NaYOsH6 in F-43m / hybrid DFT (HSE06) / calculated Eg 4.09 eV
VPt3 in Pm-3m, uniaxial [001] strain of +3%, laterally clamped / r2SCAN+SOC / calculated Eg 0.00 eV
Mg2SSe in I-42d, (001) in-plane biaxial strain of -1% / hybrid DFT (HSE06) / calculated Eg 4.06 eV
KLiGeF6 in P312 / hybrid DFT (HSE06) / calculated Eg 8.86 eV
Hg4S2SeTe in I-42m, in the Cd4S2SeTe lattice / hybrid DFT (HSE06) / calculated Eg 0.00 eV
Cd4SSeTe2 in R3m, -0.5% biaxial strain in the (0001) plane / hybrid DFT (HSE06) / calculated Eg 0.89 eV
CdSn2I6 in C2/m / hybrid DFT (HSE06) / calculated Eg 2.15 eV
AlInN2 in Pmc21 / DSH / calculated Eg 2.82 eV [experimental value: Al0.5In0.5N (alloy, wurtzite, P63mc): optical gap = 2.56 eV (film, sputtered on sapphire, degenerate n-type 10^20-10^21 cm-3, Burstein-Moss shifted)]
GaAl2As3 in I-4m2, pressurized to 1 GPa / B1WC / calculated Eg 2.08 eV
AsPTe3 in P2/m / HSE06+D3(BJ) (remark: doubtful: the gap is so narrow that the bands may be crossed or inverted) / calculated Eg 0.12 eV
MgSiO3 in R32, at 8 GPa / evGW0@r2SCAN / calculated Eg 9.15 eV [experimental value: MgSiO3 (enstatite, Pbca) at ambient pressure: band gap = 8.8 eV (300 K, normal-incidence specular reflectance)]
Al2B4N3P3 in C222 / TASK / calculated Eg 0.77 eV
PbSi4C in Imm2, -2.4% strain applied along the [010] axis / HISS / calculated Eg 0.00 eV
VGaCo2 in P4/mmm / hybrid DFT (HSE06) / calculated Eg 0.00 eV
Hg7Se5Te2 in R3m / HSEsol / calculated Eg 0.00 eV
CuAu-ordered GaAlN2, strained +3.38% in shear between [100] and [001] / hybrid DFT (HSE06) / calculated Eg 4.11 eV
InGaBAlP4 in Pm / DD-r2SCANH+SOC / calculated Eg 1.26 eV
gold(I) fluoride (AuF) in I4/mmm / v2-sregTM / calculated Eg 0.00 eV
BaAgSnSb in Cmcm / hybrid DFT (HSE06) / calculated Eg 0.00 eV
CaNiGeSi2 in I4mm / HISS / calculated Eg 0.00 eV
HfAlC2 in P4/mmm / HISS / calculated Eg 0.00 eV
KScTi2O6 in Imm2 / revTPSS / calculated Eg 2.46 eV
In4AsPSb2 in I-4 / hybrid DFT (HSE06) / calculated Eg 0.49 eV
CoCuW2P4 in P-3m1 / rev-vdW-DF2 / calculated Eg 0.00 eV